1. monoclinic HfO2 (P21/c), Sn on Hf's site next to interstitial N, charge -3, on the O site with 3 Hf at 2.04 to 2.14 Å: r2SCAN meta-GGA (remark: such values missed their lab check) initial-state O 1s binding-energy shift from the perfect crystal (one atom 1.7 Å from the defect's centre) -1.43 eV, initial-state O 1s binding-energy shift from the perfect crystal (one atom 2.3 Å from the defect's centre) -0.60 eV, initial-state O 1s binding-energy shift from the perfect crystal (one atom 2.4 Å from the defect's centre) -0.51 eV, initial-state O 1s binding-energy shift from the perfect crystal (one atom 2.7 Å from the defect's centre) -0.48 eV, initial-state O 1s binding-energy shift from the perfect crystal (one atom 2.9 Å from the defect's centre) -0.73 eV, initial-state O 1s binding-energy shift from the perfect crystal (one atom 3.1 Å from the defect's centre) -0.81 eV
2. the gas-phase dissociation LaOCl → LaO + Cl: ωB97M-V//ωB97X-D3(BJ) (remark: not checked against measurements) bond dissociation energy at 0 K 5.00 eV
3. the reaction Pt(CH2CHCH2)(CH2CHCH)* → Pt(CH2CHCH2)* + CH2CHCH* on Si-terminated PtSi(011) (axes b < a < c): r2SCAN+rVV10//rev-vdW-DF2 (remark: the same calculation in rev-vdW-DF2 missed its lab check; the barrier may be far too high, as the path may not begin at the reactant's lowest pose; DFT didn't follow the whole path) activation barrier from the adsorbed reactant 0.95 eV
4. amorphous indium gallium oxide (1:5 In:Ga) with one O replaced by N, at an O site originally bonded to Ga at 1.85 Å, Ga at 1.86 Å, In at 2.18 Å: HISS (remark: a learned potential made the glass; not checked against measurements, and a related check on crystals missed; a single hole may be bound too weakly; one site in one model) transition level below conduction band (+1/0) 1.27 eV, transition level below conduction band (0/-1) 0.69 eV, transition level above valence band (+1/0) 2.51 eV, transition level above valence band (0/-1) 3.09 eV
5. Co(0001) carrying one adatom, reaction Co(CO)2* → Co(CO)2(g) at the added Co atom (originally bonded to 3 Co), 1.31 nm² cell: r2SCAN+rVV10 (remark: not checked against measurements) desorption energy of the etch product 4.24 eV
6. bare W(110), tricarbonyl(trimethylenemethane)ruthenium adsorbed on a full inhibitor layer of acetic acid (bound by AcOH → C2H3O2* + ½ H2; 7.4 per nm²), less one molecule per cell,, 1.48 nm² cell: r2SCAN+rVV10 shortest distance from the molecule's O to an inhibitor's H 2.67 Å, height of the precursor's Ru above the undisturbed layer's top heavy atom 4.1 Å, net Bader charge of the adsorbed molecule -0.01 e
7. oxygen vacancy in amorphous indium–zinc oxide (In:Zn atomic ratio 1:1), 162-atom sample no. 2, Fermi level at the conduction band minimum, against ½O2: HISS (remark: a learned potential made the glass; not checked against measurements) formation energy at the most stable site (charge +2) 2.39 eV, formation energy at the most stable site (charge 0) 2.25 eV
8. yttrium aluminum nitride (YAl3N4) (Cm), Cr substitutional on Y, an ordered alloy: r2SCAN meta-GGA unpaired electrons (charge +3) 0.0, unpaired electrons (charge +2) 1, unpaired electrons (charge +1) 2, unpaired electrons (charge 0) 3, unpaired electrons (charge -1) 4, local moment on the Cr atom (charge +2, in its PAW sphere) 1.05 μB